bare Pt(111) versus amorphous SiO2 with 4.1 OH per nm², initial uptake of MoCl5 with no inhibitor, precursor at 10 Pa; transition-state theory on rev-vdW-DF2//r²SCAN+rVV10 (no better than guessing on published processes) (remark: this method missed its lab check on sticking probabilities; first steps on ideal surfaces, not a film's selectivity; one patch of a glass that a learned potential made; the slab has a lower form; this approach missed its lab check on selectivity; uptake on Pt(111) may be too high; uptake on SiO2 may be too low); log10(R_Pt(111)/R_SiO<sub>2</sub>) for uptake at 250 °C 2.0; log10(R_Pt(111)/R_SiO<sub>2</sub>) for uptake at 400 °C 2.5